Calculated properties

Crystal, Space group, Functional, Bulk modulus [GPa]
Cu3IrIn8, Pm-3m, PET-MAD-S 1.6 (machine-learned potential), 76
MnFeGa, I4mm, PET-OMat-S (machine-learned potential), 124